DFT results

We ran DFT (r2SCAN) on an O atom (bonded to 1 In and 2 Zn; to 1 In and 3 Zn without the defect; 2.39 Å from the defect) at an O vacancy holding two H (charge +2; as one H on metal and a hydroxyl; the missing O was bonded to 1 In and 2 Zn; nearest metals Zn at 1.7 Å, In at 2.1 Å, Zn at 2.5 Å, In at 3.4 Å and In at 3.5 Å) in indium zinc oxide (amorphous, 2 In per 1 Zn) (remark: not checked against measurements; a learned potential made the glass; without the cell's charged background, about 0.2 eV higher per unit of positive charge; with the core hole its sign may differ) and found that its initial-state oxygen 1s core-electron binding energy minus its mean value in the film without defects is 0.21 eV and its defect-induced initial-state shift in the O 1s binding energy of the same atom is -0.30 eV.

When an O atom (bonded to 1 Ga and 2 Zn; 3.18 Å from the defect) at an O vacancy (charge 0; the missing O was bonded to 3 Ga; nearest metals Ga at 1.4 Å, Ga at 1.9 Å, Ga at 2.7 Å, Zn at 3.2 Å and Ga at 3.5 Å) in gallium zinc oxide (amorphous, 2 Ga per 1 Zn) is calculated with DFT (r2SCAN) (remark: not checked against measurements; a learned potential made the glass; with the core hole its sign may differ), the initial-state oxygen 1s core-electron binding energy minus its mean value in the film without defects is -0.62 eV and the defect-induced initial-state shift in the O 1s binding energy of the same atom is -0.19 eV.

When an O atom (bonded to 3 In and 1 Zn; 2.83 Å from the defect) at interstitial H (charge -1; as a hydroxyl; nearest metals Zn at 2.5 Å, In at 2.5 Å, In at 2.7 Å, In at 2.8 Å and In at 3.0 Å) in amorphous indium gallium zinc oxide with an atomic ratio of In:Ga:Zn = 4:1:1 is calculated with DFT (r2SCAN) (remark: not checked against measurements; a learned potential made the glass; metals trap two of the electrons, and in HSE06 such forms are almost never as stable as charge +1; includes a lasting rearrangement of the glass; without the cell's charged background, about 0.2 eV higher per unit of positive charge; with the core hole its sign may differ), the initial-state oxygen 1s core-electron binding energy minus its mean value in the film without defects is -0.18 eV and the defect-induced initial-state shift in the O 1s binding energy of the same atom is 0.03 eV.

When an O atom (bonded to 1 Ga and 2 Zn; 3.47 Å from the defect) at interstitial H (charge -1; as a hydroxyl; nearest metals Ga at 2.5 Å, Ga at 2.8 Å, Ga at 2.8 Å, Ga at 2.8 Å and Zn at 3.2 Å) in amorphous Ga-Zn oxide (Ga:Zn = 5:1) is calculated with DFT (r2SCAN) (remark: not checked against measurements; a learned potential made the glass; metals trap two of the electrons; without the cell's charged background, about 0.2 eV higher per unit of positive charge; with the core hole its sign may differ), the initial-state oxygen 1s core-electron binding energy minus its mean value in the film without defects is -0.18 eV and the defect-induced initial-state shift in the O 1s binding energy of the same atom is 0.10 eV.

When an O atom (bonded to 3 In and 1 Zn; 2.68 Å from the defect) at interstitial H (charge -1; as H on metal; nearest metals In at 1.8 Å, Ga at 1.9 Å, In at 2.5 Å, Zn at 2.6 Å and In at 3.2 Å) in amorphous In-Ga-Zn oxide (In:Ga:Zn = 2:3:1) is calculated with DFT (r2SCAN) (remark: not checked against measurements; a learned potential made the glass; usually not the lowest form at this charge; without the cell's charged background, about 0.2 eV higher per unit of positive charge; with the core hole its sign may differ), the initial-state oxygen 1s core-electron binding energy minus its mean value in the film without defects is 0.26 eV and the defect-induced initial-state shift in the O 1s binding energy of the same atom is -0.24 eV.

When an O atom (bonded to 2 In and 2 Zn; 3.61 Å from the defect) at an O vacancy (charge +2; the missing O was bonded to 2 In and 1 Zn; nearest metals Zn at 2.3 Å, In at 2.5 Å, In at 2.9 Å, Zn at 3.2 Å and In at 3.2 Å) in indium zinc oxide (amorphous, 5 In per 1 Zn) is calculated with DFT (r2SCAN) (remark: not checked against measurements; a learned potential made the glass; without the cell's charged background, about 0.2 eV higher per unit of positive charge; with the core hole its sign may differ), the initial-state oxygen 1s core-electron binding energy minus its mean value in the film without defects is 0.33 eV and the defect-induced initial-state shift in the O 1s binding energy of the same atom is 0.23 eV.

When an O atom (bonded to 4 In; 3.14 Å from the defect) at interstitial H (charge -1; as H on metal; nearest metals In at 1.8 Å, In at 2.1 Å, In at 2.3 Å, In at 2.8 Å and In at 3.5 Å) in indium gallium oxide (amorphous, 3 In per 1 Ga) is calculated with DFT (r2SCAN) (remark: not checked against measurements; a learned potential made the glass; usually not the lowest form at this charge; without the cell's charged background, about 0.2 eV higher per unit of positive charge; with the core hole its sign may differ), the initial-state oxygen 1s core-electron binding energy minus its mean value in the film without defects is 0.13 eV and the defect-induced initial-state shift in the O 1s binding energy of the same atom is -0.30 eV.

We ran DFT (r2SCAN) on an O atom (bonded to 3 Ga; 2.63 Å from the defect) at an O vacancy holding one H (charge -1; as H on metal; the missing O was bonded to 1 In, 2 Ga and 1 Zn; nearest metals Zn at 1.9 Å, Ga at 1.9 Å, In at 2.5 Å, Ga at 2.9 Å and Ga at 3.1 Å) in a-InGaZnO4 (remark: not checked against measurements; a learned potential made the glass; it may ionize in a larger cell; metals trap two of the electrons, and in HSE06 such forms are almost never as stable as charge +1; includes a lasting rearrangement of the glass; without the cell's charged background, about 0.2 eV higher per unit of positive charge; with the core hole its sign may differ) and found that its initial-state oxygen 1s core-electron binding energy minus its mean value in the film without defects is 0.05 eV and its defect-induced initial-state shift in the O 1s binding energy of the same atom is 0.12 eV.

We ran DFT (r2SCAN) on an O atom (bonded to 1 Ga and 2 Zn; 3.57 Å from the defect) at an O vacancy holding one H (charge +1; as H on metal; the missing O was bonded to 1 Ga and 3 Zn; nearest metals Zn at 1.9 Å, Zn at 1.9 Å, Ga at 2.0 Å, Zn at 2.4 Å and Zn at 3.7 Å) in gallium zinc oxide (amorphous, 1 Ga per 1 Zn) (remark: not checked against measurements; a learned potential made the glass; without the cell's charged background, about 0.2 eV higher per unit of positive charge; with the core hole its sign may differ) and found that its initial-state oxygen 1s core-electron binding energy minus its mean value in the film without defects is -0.06 eV and its defect-induced initial-state shift in the O 1s binding energy of the same atom is 0.03 eV.

We ran DFT (r2SCAN) on an O atom (bonded to 3 In; 3.03 Å from the defect) at an O vacancy with one H 2.6 Å away (charge -1; as H on metal; the missing O was bonded to 2 In and 1 Ga; the metals nearest to the vacant site are Ga at 1.6 Å, In at 1.9 Å, In at 2.0 Å, Ga at 3.6 Å and In at 3.7 Å) in indium gallium oxide (amorphous, 1 In per 1 Ga) (remark: not checked against measurements; a learned potential made the glass; metals trap two of the electrons, and in HSE06 such forms are almost never as stable as charge +1; without the cell's charged background, about 0.2 eV higher per unit of positive charge; with the core hole its sign may differ) and found that its initial-state oxygen 1s core-electron binding energy minus its mean value in the film without defects is -0.45 eV and its defect-induced initial-state shift in the O 1s binding energy of the same atom is 0.02 eV.

We ran DFT (r2SCAN) on an O atom (bonded to 4 In; 3.90 Å from the defect) at interstitial H (charge -1; as a hydroxyl; nearest metals In at 2.4 Å, In at 2.5 Å, In at 2.7 Å, In at 2.9 Å and Ga at 3.2 Å) in amorphous indium gallium zinc oxide with an atomic ratio of In:Ga:Zn = 10:1:1 (remark: not checked against measurements; a learned potential made the glass; it may ionize in a larger cell; metals trap two of the electrons, and in HSE06 such forms are almost never as stable as charge +1; includes a lasting rearrangement of the glass; without the cell's charged background, about 0.2 eV higher per unit of positive charge; with the core hole its sign may differ) and found that its initial-state oxygen 1s core-electron binding energy minus its mean value in the film without defects is 0.39 eV and its defect-induced initial-state shift in the O 1s binding energy of the same atom is -0.09 eV.

When an O atom (bonded to 1 Ga and 2 Zn; 3.07 Å from the defect) at interstitial H (charge -1; as H on metal; nearest metals Zn at 1.7 Å, Zn at 1.8 Å, Zn at 2.7 Å, Zn at 3.0 Å and Zn at 3.3 Å) in gallium zinc oxide (amorphous, 1 Ga per 2 Zn) is calculated with DFT (r2SCAN) (remark: not checked against measurements; a learned potential made the glass; usually not the lowest form at this charge; includes a lasting rearrangement of the glass; without the cell's charged background, about 0.2 eV higher per unit of positive charge; with the core hole its sign may differ), the initial-state oxygen 1s core-electron binding energy minus its mean value in the film without defects is -0.26 eV and the defect-induced initial-state shift in the O 1s binding energy of the same atom is 0.03 eV.

We ran DFT (r2SCAN) on an O atom (bonded to 2 In and 1 Ga; to 3 In and 1 Ga without the defect; 2.90 Å from the defect) at an O vacancy (charge 0; the missing O was bonded to 2 In and 1 Ga; nearest metals In at 1.7 Å, In at 1.9 Å, Ga at 2.0 Å, In at 3.6 Å and In at 3.8 Å) in amorphous In-Ga oxide (In:Ga = 2:1) (remark: not checked against measurements; a learned potential made the glass; with the core hole its sign may differ) and found that its initial-state oxygen 1s core-electron binding energy minus its mean value in the film without defects is 0.11 eV and its defect-induced initial-state shift in the O 1s binding energy of the same atom is 0.06 eV.

We ran DFT (r2SCAN) on an O atom (of a hydroxyl; neighbours Ga at 1.87 Å (which has 4 O), In at 2.24 Å (6 O), Zn at 2.49 Å (4 O); H at 0.973 Å; 0.97 Å from the defect) at interstitial H (charge +1; as a hydroxyl; nearest metals Ga at 2.3 Å, Ga at 2.6 Å, In at 2.7 Å, Zn at 3.0 Å and Ga at 3.2 Å) in amorphous In-Ga-Zn oxide (In:Ga:Zn = 1:4:1) (remark: not checked against measurements; a learned potential made the glass; without the cell's charged background, about 0.2 eV higher per unit of positive charge; with the core hole its sign may differ) and found that its initial-state oxygen 1s core-electron binding energy minus its mean value in the film without defects is 1.62 eV and its defect-induced initial-state shift in the O 1s binding energy of the same atom is 1.82 eV.

We ran DFT (r2SCAN) on an O atom (bonded to 2 In and 2 Zn; 3.18 Å from the defect) at interstitial H (charge +1; as a hydroxyl; nearest metals Zn at 2.4 Å, Zn at 2.4 Å, Zn at 2.6 Å, In at 2.6 Å and In at 2.9 Å) in indium zinc oxide (amorphous, 1 In per 3 Zn) (remark: not checked against measurements; a learned potential made the glass; without the cell's charged background, about 0.2 eV higher per unit of positive charge; with the core hole its sign may differ) and found that its initial-state oxygen 1s core-electron binding energy minus its mean value in the film without defects is 0.16 eV and its defect-induced initial-state shift in the O 1s binding energy of the same atom is 0.20 eV.

We ran DFT (r2SCAN) on an O atom (bonded to 3 In; to 4 In without the defect; 2.95 Å from the defect) at interstitial H (charge -1; as H on metal; nearest metals In at 1.8 Å, In at 1.9 Å, In at 2.8 Å, Ga at 3.1 Å and In at 3.5 Å) in amorphous In-Ga-Zn oxide (In:Ga:Zn = 5:1:6) (remark: not checked against measurements; a learned potential made the glass; usually not the lowest form at this charge; includes a lasting rearrangement of the glass; without the cell's charged background, about 0.2 eV higher per unit of positive charge; with the core hole its sign may differ) and found that its initial-state oxygen 1s core-electron binding energy minus its mean value in the film without defects is -0.55 eV and its defect-induced initial-state shift in the O 1s binding energy of the same atom is -0.42 eV.

When an O atom (bonded to 1 Ga and 2 Zn; 3.61 Å from the defect) at interstitial H (charge -1; as a hydroxyl; nearest metals Zn at 2.4 Å, Ga at 2.4 Å, Ga at 2.6 Å, Ga at 2.8 Å and Zn at 3.1 Å) in amorphous indium gallium zinc oxide with an atomic ratio of In:Ga:Zn = 1:3:6 is calculated with DFT (r2SCAN) (remark: not checked against measurements; a learned potential made the glass; metals trap two of the electrons, and in HSE06 such forms are almost never as stable as charge +1; without the cell's charged background, about 0.2 eV higher per unit of positive charge; with the core hole its sign may differ), the initial-state oxygen 1s core-electron binding energy minus its mean value in the film without defects is -0.20 eV and the defect-induced initial-state shift in the O 1s binding energy of the same atom is 0.20 eV.

When an O atom (bonded to 2 In and 2 Zn; 2.68 Å from the defect) at interstitial H (charge +1; as a hydroxyl; nearest metals Zn at 2.2 Å, Zn at 2.3 Å, Zn at 2.4 Å, Zn at 2.5 Å and Zn at 2.6 Å) in indium zinc oxide (amorphous, 1 In per 5 Zn) is calculated with DFT (r2SCAN) (remark: not checked against measurements; a learned potential made the glass; without the cell's charged background, about 0.2 eV higher per unit of positive charge; with the core hole its sign may differ), the initial-state oxygen 1s core-electron binding energy minus its mean value in the film without defects is 0.44 eV and the defect-induced initial-state shift in the O 1s binding energy of the same atom is 0.05 eV.

We ran DFT (r2SCAN) on an O atom (bonded to 3 In and 1 Ga; 3.69 Å from the defect) at interstitial H (charge +1; as a hydroxyl; nearest metals Ga at 2.3 Å, In at 2.4 Å, In at 2.6 Å, Ga at 2.7 Å and In at 2.9 Å) in indium gallium oxide (amorphous, 1 In per 2 Ga) (remark: not checked against measurements; a learned potential made the glass; without the cell's charged background, about 0.2 eV higher per unit of positive charge; with the core hole its sign may differ) and found that its initial-state oxygen 1s core-electron binding energy minus its mean value in the film without defects is 0.36 eV and its defect-induced initial-state shift in the O 1s binding energy of the same atom is -0.07 eV.

We ran DFT (r2SCAN) on an O atom (bonded to 1 In and 2 Ga; 3.78 Å from the defect) at interstitial H (charge +1; as a hydroxyl; nearest metals Zn at 2.5 Å, Zn at 2.5 Å, In at 2.6 Å, In at 2.7 Å and In at 2.8 Å) in amorphous indium gallium zinc oxide with an atomic ratio of In:Ga:Zn = 1:3:2 (remark: not checked against measurements; a learned potential made the glass; without the cell's charged background, about 0.2 eV higher per unit of positive charge; with the core hole its sign may differ) and found that its initial-state oxygen 1s core-electron binding energy minus its mean value in the film without defects is -0.08 eV and its defect-induced initial-state shift in the O 1s binding energy of the same atom is 0.17 eV.

We ran DFT (r2SCAN) on an O atom (bonded to 1 In and 3 Zn; 3.91 Å from the defect) at interstitial H (charge -1; as a hydroxyl; nearest metals Zn at 2.4 Å, Zn at 2.5 Å, Zn at 2.6 Å, Zn at 2.7 Å and In at 2.8 Å) in amorphous indium gallium zinc oxide with an atomic ratio of In:Ga:Zn = 1:1:2 (remark: not checked against measurements; a learned potential made the glass; it may ionize in a larger cell; metals trap two of the electrons, and in HSE06 such forms are almost never as stable as charge +1; without the cell's charged background, about 0.2 eV higher per unit of positive charge; with the core hole its sign may differ) and found that its initial-state oxygen 1s core-electron binding energy minus its mean value in the film without defects is -0.26 eV and its defect-induced initial-state shift in the O 1s binding energy of the same atom is 0.02 eV.

We ran DFT (r2SCAN) on an O atom (bonded to 3 In and 1 Zn; 3.30 Å from the defect) at an O vacancy with one H 2.3 Å away (charge -1; as H on metal; the missing O was bonded to 1 In, 2 Ga and 1 Zn; the metals nearest to the vacant site are Ga at 1.6 Å, In at 1.7 Å, Ga at 2.5 Å, Zn at 2.6 Å and In at 3.7 Å) in amorphous indium gallium zinc oxide with an atomic ratio of In:Ga:Zn = 1:2:1 (remark: not checked against measurements; a learned potential made the glass; metals trap two of the electrons, and in HSE06 such forms are almost never as stable as charge +1; without the cell's charged background, about 0.2 eV higher per unit of positive charge; with the core hole its sign may differ) and found that its initial-state oxygen 1s core-electron binding energy minus its mean value in the film without defects is -0.62 eV and its defect-induced initial-state shift in the O 1s binding energy of the same atom is -0.28 eV.

We ran DFT (r2SCAN) on an O atom (bonded to 2 In and 2 Zn; 3.46 Å from the defect) at an O vacancy (charge +2; the missing O was bonded to 2 In and 1 Ga; nearest metals In at 1.4 Å, In at 2.5 Å, Zn at 2.9 Å, Ga at 3.0 Å and Zn at 3.3 Å) in amorphous In-Ga-Zn oxide (In:Ga:Zn = 5:1:3) (remark: not checked against measurements; a learned potential made the glass; includes a lasting rearrangement of the glass; without the cell's charged background, about 0.2 eV higher per unit of positive charge; with the core hole its sign may differ) and found that its initial-state oxygen 1s core-electron binding energy minus its mean value in the film without defects is -0.18 eV and its defect-induced initial-state shift in the O 1s binding energy of the same atom is -0.12 eV.

We ran DFT (r2SCAN) on an O atom (bonded to 2 In and 1 Zn; 1.93 Å from the defect) at interstitial H (charge +1; as a hydroxyl; nearest metals Ga at 2.4 Å, Zn at 2.4 Å, Zn at 2.7 Å, In at 3.0 Å and In at 3.2 Å) in amorphous indium gallium zinc oxide with an atomic ratio of In:Ga:Zn = 3:1:1 (remark: not checked against measurements; a learned potential made the glass; without the cell's charged background, about 0.2 eV higher per unit of positive charge; with the core hole its sign may differ) and found that its initial-state oxygen 1s core-electron binding energy minus its mean value in the film without defects is 0.11 eV and its defect-induced initial-state shift in the O 1s binding energy of the same atom is 0.25 eV.